## (100)-oriented Mg₆SiO₈ surface (Fm3̄m, cubic)
r²SCAN results
E_surf: 1.04 J m-2

## Li2Ti3O7 (P21/m), (001) surface
r²SCAN+rVV10 results
E_surf: 0.84 J m-2